Calculated properties

At the PBEsol on HSE06 geometries level, the complex formed by vanadium substituting for silicon and phosphorus substituting for carbon in 4H-silicon carbide (4H polytype, charge +1, spin 1/2, on the quasi-cubic site of C and the quasi-cubic site of Si, about Cs symmetry, nucleus: V with 4 C at 1.89 to 2.40 Å, 1 P at 2.31 Å and 1 Si at 2.63 Å, part of the defect and with the most spin) shows a local spin population from Voronoi analysis of 0.822 electrons.

At the r2SCAN on HSE06 geometries level, Al on Hf's site next to Ta on Hf's site in monoclinic HfO2 (P21/c) (charge -1, spin 1/2, about C1 symmetry, nucleus: Ta with 7 O at 2.02 to 2.23 Å, part of the defect and with the most spin) shows a local spin population from Voronoi analysis of 0.614 electrons.